Relaxed structures from a DFT study of an In vacancy near the interface of Al2O3 on In-terminated InP(001)

They can include metastable forms and reference structures, such as a clean host or a free molecule. Learned potentials proposed many of the starting structures, and made any amorphous part.

A periodic cell (Al58H2In55O98P48, net moment 1 μB), relaxed in r2SCAN:
261
Lattice="11.8136 0 0 0 11.8136 0 0.3338 0.4991 31.6408" pbc="T T T"
In 6.452 5.713 0.009
In 0.512 0.139 0.077
In 8.984 3.048 0.147
O 7.881 10.843 0.117
In 2.758 3.304 0.226
In 11.496 6.298 0.171
In 6.058 0.042 0.43
In 8.92 9.229 0.915
In 2.934 9.087 1.008
P 4.517 4.751 1.562
P 7.411 1.778 1.709
P 10.284 4.646 1.705
P 1.551 1.716 1.839
P 7.311 7.483 1.781
P 1.349 7.413 1.856
P 10.643 10.784 1.866
P 4.544 10.643 2.055
In 8.965 0.31 3.221
In 11.825 3.204 3.198
In 5.899 3.276 3.162
In 3.061 6.075 3.227
In 8.849 6.093 3.272
In 0.042 9.121 3.333
In 2.973 0.333 3.42
In 5.975 8.994 3.382
P 1.546 4.629 4.701
P 10.356 7.595 4.736
P 7.5 10.573 4.696
P 4.551 1.782 4.776
P 10.367 1.788 4.759
P 7.384 4.637 4.764
P 4.415 7.586 4.794
P 1.535 10.568 4.83
In 6.015 0.211 6.225
In 11.825 0.285 6.249
In 3.001 3.194 6.246
In 0.07 6.13 6.19
In 8.907 9.098 6.246
In 8.904 3.207 6.279
In 5.946 6.135 6.254
In 3.007 9.106 6.302
P 1.52 1.737 7.711
P 7.44 1.71 7.724
P 4.474 4.661 7.721
P 10.418 4.681 7.7
P 1.504 7.615 7.711
P 7.407 7.637 7.701
P 4.519 10.573 7.713
P 10.385 10.568 7.7
In 3.01 0.243 9.164
In 5.972 3.183 9.209
In 2.999 6.146 9.195
In 8.923 6.166 9.155
In 11.835 9.109 9.206
In 11.798 3.137 9.26
In 6.033 9.167 9.274
P 10.226 1.548 10.421
P 7.634 10.743 10.406
P 1.501 4.688 10.641
P 7.462 4.685 10.639
P 4.502 7.611 10.637
P 1.504 10.601 10.64
P 4.482 1.711 10.653
P 10.377 7.622 10.671
In 6.098 0.202 11.998
In 9.012 3.129 12.001
In 8.83 9.185 12.027
In 11.756 0.303 12.052
In 2.985 3.208 12.099
In 5.997 6.156 12.146
In 2.972 9.076 12.067
In 11.852 6.143 12.167
P 4.501 10.566 13.423
P 1.468 1.771 13.548
P 7.473 1.768 13.518
P 10.383 4.625 13.606
P 4.486 4.658 13.575
P 1.518 7.65 13.62
P 7.508 7.621 13.608
P 10.339 10.568 13.57
In 3.034 0.25 14.858
In 5.987 9.182 14.947
In 8.915 0.305 15.037
In 5.958 3.163 15.043
In 3.004 6.123 15.045
In 8.948 6.084 15.139
In 11.751 9.055 15.09
In 11.837 3.19 15.159
P 1.415 10.75 16.342
P 4.631 1.468 16.42
P 4.612 7.595 16.427
P 7.277 10.778 16.45
P 10.399 1.646 16.648
P 7.428 4.576 16.617
P 1.56 4.697 16.579
P 10.489 7.458 16.713
In 2.962 9.123 17.432
In 8.811 9.124 17.531
In 3.038 2.925 17.643
In 6.319 6.431 17.951
In 0.323 0.422 18.168
In 8.831 2.985 18.159
O 1.482 7.952 18.347
In 6.031 0.342 18.447
In 0.471 6.16 18.455
O 7.29 8.108 18.592
O 1.496 2.022 18.773
O 7.758 1.398 19.139
O 4.421 3.303 19.145
H 9.589 4.056 19.288
O 2.65 10.149 19.294
O 8.597 10.24 19.352
O 4.293 0.67 19.746
O 3.335 5.973 19.659
Al 1.289 8.998 19.735
O 5.604 10.236 19.801
O 0.667 4.585 19.902
Al 7.114 9.291 19.913
Al 4.563 4.811 19.986
O 6.038 5.817 19.956
O 11.392 9.335 19.982
O 11.514 11.781 20.095
Al 1.087 2.906 20.231
Al 10.071 10.653 20.318
Al 3.948 10.834 20.313
O 11.692 6.935 20.617
Al 4.344 2.218 20.736
Al 7.923 1.409 20.95
O 11.373 2.459 21.002
O 6.212 2.165 21.119
Al 3.04 6.79 21.136
O 2.229 8.315 21.087
O 2.559 2.916 21.221
O 9.49 0.444 21.33
Al 0.397 5.483 21.389
O 7.119 8.226 21.379
Al 6.157 6.706 21.529
Al 10.927 8.329 21.489
O 4.712 4.006 21.577
O 9.531 9.541 21.602
O 8.49 3.05 21.695
Al 11.336 0.789 21.793
O 3.145 10.631 21.979
Al 10.216 3.246 22.13
Al 6.65 3.665 22.118
O 2.063 5.632 22.128
O 4.494 6.893 22.131
O 7.26 11.941 22.134
O 4.231 1.156 22.336
O 10.875 4.878 22.396
O 1.202 0.89 22.545
O 6.871 5.431 22.548
Al 3.021 4.058 22.584
O 9.821 7.377 22.627
Al 2.121 9.239 22.617
Al 8.429 8.562 22.676
O 0.301 9.046 22.671
Al 5.907 1.056 22.806
Al 8.907 11.51 23.007
Al 2.814 12.114 22.994
O 10.802 11.458 23.21
O 10.927 2.291 23.448
O 6.441 2.666 23.569
Al 10.192 6.01 23.644
O 1.564 3.708 23.761
O 2.841 8.087 23.783
O 4.101 4.727 23.87
O 8.498 9.975 23.858
Al 0.984 2.023 23.954
Al 3.773 6.545 23.97
O 7.565 7.697 24.021
Al 11.728 10.211 23.974
O 8.761 1.107 24.155
Al 7.165 6.01 24.246
O 1.746 10.321 24.231
O 8.874 5.184 24.445
O 2.743 1.209 24.543
O 6.087 0.423 24.582
O 11.666 6.345 24.594
Al 7.259 1.733 24.801
Al 1.129 5.086 24.867
O 5.271 6.835 24.854
Al 10.229 1.63 25.099
Al 2.359 8.96 25.249
Al 8.131 8.95 25.29
O 12.016 1.412 25.414
Al 4.984 4.527 25.385
O 6.723 4.751 25.419
O 2.564 5.938 25.385
O 10.952 9.556 25.41
O 6.321 9.56 25.584
O 9.401 7.583 25.759
Al 8.454 4.124 25.9
Al 11.32 7.753 25.873
O 10.152 3.311 25.982
Al 5.371 8.156 26.048
Al 3.648 1.373 26.06
O 4.568 2.941 26.131
Al 6.039 11.235 26.054
O 7.761 2.492 26.251
O 1.203 8.305 26.383
O 3.692 8.735 26.364
O 9.686 0.46 26.493
O 0.997 4.265 26.452
O 4.526 11.794 26.746
O 8.55 9.719 26.899
Al 10.229 10.513 26.884
Al 0.716 0.962 26.997
O 4.463 5.306 27.007
Al 2.582 5.071 27.142
Al 11.369 3.58 27.245
O 11.059 6.524 27.201
Al 9.293 6.638 27.242
O 6.528 7.448 27.246
O 12.031 11.16 27.24
O 2.356 1.424 27.311
O 8.608 5.042 27.442
O 6.898 12.076 27.408
Al 8.384 1.282 27.595
Al 2.565 8.072 27.749
Al 4.782 3.626 27.894
O 11.51 1.984 28.05
O 1.896 6.41 28.11
Al 5.523 6.314 28.264
Al 7.629 8.856 28.257
O 3.04 3.778 28.373
O 10.781 9.419 28.423
O 4.125 7.53 28.545
Al 5.355 12.144 28.534
O 4.859 2.055 28.626
O 6.127 4.615 28.646
Al 12.056 6.126 28.562
O 6.058 9.681 28.629
O 8.814 7.47 28.665
O 8.536 2.672 28.765
O 11.645 4.421 28.826
Al 0.384 10.354 28.774
Al 3.04 1.905 28.94
Al 7.856 4.251 28.912
O 1.975 9.509 28.859
O 9.192 12.121 29.043
O 3.659 11.931 29.341
Al 10.645 1.212 29.424
Al 5.146 8.544 29.573
Al 9.986 8.396 29.682
O 11.451 7.107 29.813
O 8.45 9.539 29.77
O 6.098 7.083 29.932
O 11.782 11.702 29.902
Al 2.998 10.489 29.977
Al 8.024 11.207 30.001
O 6.423 12.021 30.022
O 1.728 2.148 30.159
Al 0.555 3.49 30.179
O 8.11 4.834 30.617
O 10.901 2.476 30.732
O 4.149 9.361 30.723
H 4.289 3.001 30.88
O 1.27 4.736 31.203
O 10.357 8.441 31.436
O 2.098 10.829 31.441

A periodic cell (Al58H2In55O98P48, net moment 1 μB), relaxed in r2SCAN:
261
Lattice="11.8136 0 0 0 11.8136 0 0.3338 0.4991 31.6408" pbc="T T T"
In 6.449 5.728 0.01
In 0.501 0.141 0.083
O 7.885 10.857 0.115
In 8.978 3.065 0.161
In 2.751 3.325 0.237
In 11.485 6.315 0.177
In 6.059 0.055 0.43
In 8.918 9.242 0.93
In 2.924 9.093 1.007
P 4.503 4.779 1.557
P 7.393 1.801 1.711
P 10.27 4.668 1.706
P 1.528 1.734 1.829
P 7.294 7.503 1.774
P 1.334 7.427 1.858
P 10.634 10.8 1.873
P 4.529 10.66 2.037
In 8.952 0.335 3.221
In 11.801 3.215 3.198
In 5.873 3.302 3.165
In 3.043 6.09 3.234
In 8.824 6.111 3.271
In 11.838 9.128 3.34
In 2.949 0.341 3.4
In 5.959 9.021 3.374
P 1.518 4.646 4.699
P 10.319 7.613 4.736
P 7.482 10.593 4.684
P 4.521 1.788 4.753
P 10.347 1.813 4.761
P 7.353 4.672 4.769
P 4.391 7.625 4.789
P 1.51 10.595 4.819
In 6.037 0.279 6.205
In 2.969 3.186 6.215
In 11.837 6.141 6.176
In 5.93 6.195 6.245
In 8.943 9.186 6.25
In 11.757 0.253 6.252
In 8.828 3.188 6.274
In 2.964 9.131 6.288
P 1.478 1.739 7.699
P 4.45 4.677 7.665
P 10.359 4.69 7.689
P 1.435 7.654 7.701
P 7.405 7.713 7.72
P 4.495 10.621 7.691
P 7.514 1.619 7.77
P 10.23 10.729 7.773
In 2.969 0.254 9.141
In 6.028 3.217 9.075
In 2.877 6.074 9.104
In 8.899 6.198 9.142
In 11.752 9.218 9.133
In 11.697 3.089 9.213
In 5.799 9.047 9.203
P 10.144 1.524 10.466
P 4.407 1.875 10.555
P 1.365 4.697 10.607
P 7.469 4.682 10.623
P 4.394 7.441 10.599
P 1.497 10.603 10.641
P 10.313 7.717 10.661
P 6.661 10.245 11.368
In 11.724 0.295 12.003
In 9.103 3.232 11.989
In 2.927 3.32 12.041
In 2.988 9.034 11.978
In 6.073 0.784 12.052
In 5.99 6.111 12.118
In 11.835 6.243 12.129
In 8.812 9.045 12.245
P 5.018 10.326 12.957
P 1.462 1.787 13.475
P 7.587 1.963 13.637
P 4.455 4.672 13.582
P 10.465 4.671 13.634
P 1.543 7.699 13.62
P 10.328 10.582 13.596
P 7.534 7.421 13.725
In 6.075 9.099 14.939
In 2.927 0.464 14.973
In 2.99 6.145 15.038
In 8.914 0.304 15.061
In 5.952 3.266 15.084
In 11.748 9.055 15.082
In 11.871 3.193 15.161
In 9.016 5.997 15.241
P 1.443 10.741 16.332
P 4.691 1.466 16.417
P 4.616 7.605 16.422
P 7.279 10.762 16.453
P 1.584 4.701 16.591
P 10.419 1.652 16.652
P 7.436 4.566 16.708
P 10.524 7.466 16.752
In 2.995 9.133 17.452
In 8.832 9.129 17.544
In 3.057 2.931 17.65
In 6.322 6.454 17.968
In 0.326 0.434 18.18
In 8.859 2.969 18.2
O 1.503 7.967 18.347
In 6.069 0.297 18.481
In 0.493 6.17 18.468
O 7.304 8.122 18.602
O 1.516 2.024 18.773
O 4.444 3.304 19.137
O 7.782 1.379 19.151
H 9.642 4.048 19.301
O 2.659 10.164 19.3
O 8.604 10.255 19.358
O 4.312 0.671 19.737
O 3.341 5.971 19.658
Al 1.299 9.006 19.739
O 5.618 10.237 19.812
O 0.679 4.586 19.905
Al 7.133 9.293 19.931
Al 4.573 4.812 19.988
O 6.04 5.828 19.964
O 11.402 9.339 19.982
O 11.524 11.787 20.101
Al 1.098 2.907 20.234
Al 10.082 10.66 20.329
Al 3.957 10.842 20.326
O 11.706 6.936 20.617
Al 4.361 2.216 20.74
Al 7.934 1.405 20.965
O 11.382 2.461 20.997
O 6.224 2.162 21.117
Al 3.047 6.789 21.137
O 2.241 8.318 21.085
O 2.574 2.914 21.217
O 9.501 0.443 21.339
Al 0.403 5.482 21.395
O 7.125 8.225 21.386
Al 6.162 6.707 21.541
Al 10.935 8.328 21.491
O 4.722 4 21.574
O 9.536 9.534 21.597
O 8.499 3.049 21.694
Al 11.342 0.8 21.816
O 3.155 10.629 21.982
Al 10.225 3.247 22.131
Al 6.658 3.661 22.123
O 2.07 5.63 22.126
O 4.497 6.892 22.132
O 7.267 11.933 22.133
O 4.241 1.144 22.331
O 10.88 4.878 22.399
O 1.214 0.891 22.547
Al 3.026 4.057 22.588
O 6.875 5.427 22.55
O 9.831 7.375 22.626
Al 2.128 9.237 22.62
Al 8.439 8.557 22.681
O 0.309 9.046 22.67
Al 5.914 1.045 22.814
Al 8.915 11.507 23.017
Al 2.822 12.108 23.003
O 10.81 11.45 23.212
O 10.936 2.272 23.434
O 6.448 2.657 23.568
Al 10.194 6.011 23.652
O 1.567 3.707 23.757
O 2.846 8.086 23.783
O 4.109 4.725 23.868
O 8.506 9.97 23.858
Al 1.001 2.019 23.962
Al 3.774 6.542 23.978
O 7.571 7.693 24.018
Al 11.736 10.208 23.98
O 8.767 1.109 24.152
O 1.756 10.323 24.227
Al 7.164 6.009 24.252
O 8.874 5.182 24.443
O 2.751 1.215 24.543
O 6.096 0.415 24.581
O 11.671 6.344 24.595
Al 7.263 1.728 24.807
Al 1.132 5.085 24.871
O 5.277 6.835 24.851
Al 10.234 1.629 25.103
Al 8.133 8.946 25.292
Al 2.365 8.961 25.251
O 12.021 1.41 25.413
Al 4.986 4.524 25.389
O 6.724 4.746 25.418
O 2.568 5.938 25.38
O 10.956 9.553 25.411
O 6.322 9.556 25.575
O 9.405 7.579 25.755
Al 8.458 4.124 25.902
Al 11.324 7.753 25.877
O 10.159 3.314 25.971
Al 3.65 1.375 26.069
O 4.572 2.939 26.13
Al 5.373 8.155 26.051
Al 6.039 11.229 26.058
O 7.769 2.493 26.25
O 1.206 8.305 26.378
O 3.695 8.735 26.362
O 9.686 0.459 26.487
O 1.001 4.262 26.451
O 4.523 11.79 26.74
O 8.549 9.719 26.894
Al 10.229 10.514 26.888
Al 0.713 0.964 27.003
O 4.464 5.307 27.004
Al 2.583 5.072 27.148
Al 11.368 3.584 27.246
O 11.062 6.526 27.203
Al 9.296 6.64 27.244
O 6.532 7.445 27.24
O 12.031 11.16 27.238
O 2.353 1.428 27.312
O 8.613 5.043 27.441
O 6.896 12.079 27.402
Al 8.384 1.282 27.597
Al 2.564 8.074 27.752
Al 4.784 3.627 27.897
O 11.499 1.986 28.044
O 1.892 6.413 28.108
Al 5.526 6.316 28.265
Al 7.624 8.86 28.255
O 3.044 3.78 28.372
O 10.777 9.425 28.421
O 4.124 7.529 28.54
Al 5.354 12.141 28.537
O 4.858 2.053 28.621
O 6.13 4.616 28.642
Al 12.054 6.129 28.571
O 6.044 9.682 28.608
O 8.812 7.476 28.661
O 8.537 2.675 28.76
O 11.643 4.424 28.824
Al 0.38 10.36 28.778
Al 3.037 1.909 28.947
Al 7.859 4.254 28.915
O 1.971 9.511 28.854
O 9.191 12.123 29.037
O 3.656 11.932 29.338
Al 10.638 1.223 29.428
Al 5.142 8.549 29.568
Al 9.978 8.405 29.684
O 11.442 7.115 29.814
O 8.438 9.546 29.761
O 6.101 7.092 29.922
O 11.773 11.709 29.9
Al 2.993 10.491 29.976
Al 8.026 11.214 30.005
O 6.423 12.02 30.018
O 1.715 2.151 30.147
Al 0.548 3.496 30.187
O 8.106 4.843 30.615
O 10.89 2.487 30.732
O 4.143 9.362 30.717
H 4.267 3.015 30.872
O 1.264 4.75 31.196
O 10.351 8.462 31.434
O 2.086 10.831 31.433

A periodic cell (Al58H2In55O98P48, charge +1), relaxed in r2SCAN:
261
Lattice="11.8136 0 0 0 11.8136 0 0.3338 0.4991 31.6408" pbc="T T T"
In 6.479 5.702 0.016
In 0.558 0.124 0.077
In 9.007 3.017 0.133
O 7.923 10.834 0.116
In 2.789 3.284 0.218
In 11.536 6.278 0.164
In 6.1 0.028 0.434
In 8.948 9.209 0.906
In 3.024 9.08 1.033
P 4.565 4.72 1.573
P 7.451 1.752 1.733
P 10.307 4.624 1.699
P 1.417 7.392 1.832
P 7.361 7.463 1.822
P 1.616 1.68 1.856
P 10.678 10.768 1.861
P 4.673 10.593 2.113
In 8.98 0.248 3.219
In 0.061 3.203 3.15
In 5.944 3.258 3.176
In 3.125 6.069 3.215
In 8.889 6.058 3.301
In 0.056 9.059 3.278
In 3.098 0.318 3.404
In 6.141 8.991 3.502
P 10.352 1.791 4.745
P 1.613 4.583 4.669
P 10.406 7.563 4.732
P 4.653 1.744 4.832
P 7.42 4.593 4.814
P 4.477 7.583 4.797
P 1.611 10.5 4.761
P 7.734 10.519 4.895
In 0.284 0.451 5.928
In 0.146 6.1 6.115
In 3.073 3.197 6.228
In 6.131 0.173 6.264
In 8.921 3.179 6.339
In 6.004 6.157 6.259
In 3.048 9.062 6.302
In 9.354 9.137 6.514
P 1.51 1.744 7.702
P 4.494 4.686 7.722
P 10.382 4.752 7.677
P 1.491 7.61 7.671
P 7.489 7.71 7.667
P 4.497 10.627 7.695
P 7.529 1.637 7.957
In 11.488 9.153 8.714
In 11.74 3.187 9.128
In 6.016 9.184 9.131
In 2.936 0.21 9.175
P 8.88 0.315 9.203
In 5.904 3.209 9.248
In 2.969 6.166 9.159
In 8.86 6.195 9.178
P 1.252 10.537 10.396
P 10.106 1.665 10.546
P 7.515 10.873 10.527
P 4.357 1.755 10.639
P 1.413 4.699 10.599
P 7.359 4.753 10.646
P 4.467 7.701 10.589
P 10.356 7.712 10.565
In 2.808 9.127 11.923
In 11.733 0.201 12.027
In 8.896 9.193 12.029
In 5.914 0.369 12.099
In 2.885 3.262 12.093
In 8.808 3.279 12.113
In 5.896 6.237 12.139
In 11.79 6.218 12.094
P 4.361 10.582 13.356
P 1.353 1.789 13.488
P 7.383 1.822 13.594
P 4.406 4.706 13.554
P 10.338 4.703 13.583
P 1.456 7.694 13.569
P 7.442 7.705 13.558
P 10.284 10.609 13.605
In 2.943 0.296 14.826
In 5.894 9.236 14.904
In 2.932 6.174 15.024
In 8.852 0.345 15.077
In 5.852 3.237 15.083
In 11.766 3.228 15.142
In 8.887 6.157 15.121
In 11.712 9.069 15.095
P 1.37 10.774 16.331
P 4.553 1.485 16.4
P 4.564 7.628 16.397
P 7.203 10.795 16.439
P 7.378 4.631 16.602
P 1.51 4.723 16.56
P 10.353 1.688 16.651
P 10.443 7.488 16.707
In 2.927 9.155 17.422
In 8.756 9.149 17.514
In 2.995 2.956 17.643
In 6.262 6.468 17.952
In 0.286 0.443 18.164
In 8.778 3.022 18.164
O 1.456 7.969 18.334
In 5.998 0.355 18.451
In 0.462 6.171 18.472
O 7.247 8.135 18.586
O 1.462 2.039 18.763
O 7.736 1.409 19.128
O 4.402 3.309 19.132
H 9.53 4.109 19.278
O 2.636 10.157 19.29
O 8.58 10.252 19.34
O 4.269 0.678 19.736
O 3.321 5.977 19.651
Al 1.278 9.003 19.736
O 5.592 10.254 19.806
O 0.654 4.585 19.902
O 6.02 5.824 19.949
Al 7.099 9.304 19.924
Al 4.548 4.812 19.982
O 11.382 9.339 19.983
O 11.497 11.787 20.084
Al 1.07 2.907 20.236
Al 10.058 10.652 20.314
Al 3.932 10.84 20.316
O 11.682 6.932 20.608
Al 4.33 2.221 20.735
Al 7.912 1.406 20.948
O 11.357 2.458 21.002
O 6.201 2.164 21.114
Al 3.031 6.788 21.135
O 2.222 8.314 21.082
O 2.548 2.913 21.216
O 9.479 0.438 21.327
Al 0.386 5.482 21.392
O 7.106 8.226 21.379
Al 6.148 6.703 21.529
Al 10.917 8.328 21.486
O 4.699 4.003 21.57
O 9.512 9.532 21.588
O 8.482 3.045 21.692
Al 11.326 0.788 21.796
O 3.135 10.626 21.977
Al 10.206 3.245 22.139
Al 6.644 3.659 22.118
O 2.054 5.627 22.123
O 4.485 6.884 22.13
O 7.251 11.938 22.132
O 4.223 1.148 22.33
O 10.868 4.876 22.399
O 1.196 0.887 22.544
O 6.865 5.425 22.544
Al 3.013 4.055 22.584
O 9.82 7.375 22.628
Al 2.116 9.23 22.619
Al 8.423 8.555 22.676
O 0.295 9.041 22.666
Al 5.897 1.049 22.81
Al 8.899 11.506 23.009
Al 2.807 12.106 22.995
O 10.796 11.448 23.203
O 10.922 2.283 23.449
O 6.435 2.659 23.568
Al 10.19 6.011 23.652
O 1.562 3.702 23.762
O 2.839 8.077 23.784
O 4.101 4.718 23.869
O 8.5 9.968 23.858
Al 0.982 2.018 23.954
Al 3.775 6.537 23.975
O 7.571 7.688 24.024
Al 11.725 10.204 23.972
O 8.758 1.101 24.158
Al 7.161 6.002 24.247
O 1.744 10.31 24.231
O 8.874 5.175 24.447
O 2.745 1.196 24.544
O 6.085 0.418 24.587
O 11.671 6.34 24.596
Al 7.256 1.73 24.803
Al 1.132 5.08 24.873
O 5.279 6.827 24.851
Al 10.229 1.621 25.102
Al 8.143 8.94 25.292
Al 2.363 8.952 25.254
O 12.019 1.404 25.414
Al 4.987 4.508 25.383
O 6.724 4.737 25.417
O 2.57 5.929 25.389
O 10.958 9.546 25.412
O 6.333 9.55 25.59
O 9.41 7.57 25.76
Al 8.457 4.115 25.902
Al 11.329 7.745 25.877
O 10.157 3.3 25.991
Al 5.382 8.145 26.049
Al 3.659 1.355 26.058
O 4.574 2.925 26.134
Al 6.051 11.225 26.058
O 7.766 2.482 26.256
O 1.211 8.299 26.395
O 3.7 8.719 26.366
O 9.696 0.45 26.495
O 1.006 4.253 26.457
O 4.539 11.781 26.753
O 8.565 9.706 26.904
Al 10.241 10.502 26.887
Al 0.73 0.947 26.991
O 4.472 5.29 27.009
Al 2.593 5.056 27.144
Al 11.38 3.563 27.249
O 11.068 6.508 27.201
Al 9.303 6.622 27.241
O 12.043 11.147 27.242
O 2.368 1.406 27.313
O 6.537 7.435 27.25
O 8.612 5.03 27.446
O 6.913 12.062 27.416
Al 8.397 1.273 27.599
Al 2.582 8.057 27.755
Al 4.793 3.612 27.897
O 11.531 1.967 28.057
O 1.912 6.396 28.114
Al 5.534 6.3 28.266
Al 7.649 8.841 28.261
O 3.05 3.76 28.38
O 10.8 9.401 28.425
Al 5.373 12.13 28.54
O 4.875 2.041 28.632
Al 12.07 6.107 28.555
O 4.142 7.519 28.556
O 6.083 9.67 28.639
O 6.134 4.603 28.656
O 8.831 7.454 28.668
O 8.539 2.657 28.779
O 11.662 4.404 28.833
Al 0.408 10.332 28.769
Al 3.058 1.883 28.938
Al 7.864 4.238 28.916
O 1.997 9.493 28.879
O 9.219 12.104 29.044
O 3.676 11.914 29.349
Al 10.679 1.18 29.429
Al 5.172 8.531 29.578
Al 10.009 8.375 29.683
O 11.468 7.082 29.813
O 8.474 9.52 29.782
O 6.119 7.069 29.943
O 11.822 11.675 29.912
Al 3.022 10.473 29.996
Al 8.049 11.19 29.999
O 6.446 12.006 30.032
O 1.758 2.131 30.174
Al 0.58 3.471 30.178
O 8.128 4.814 30.628
O 10.932 2.448 30.739
O 4.188 9.353 30.735
H 4.334 2.985 30.889
O 1.296 4.709 31.217
O 10.393 8.422 31.439
O 2.167 10.828 31.489
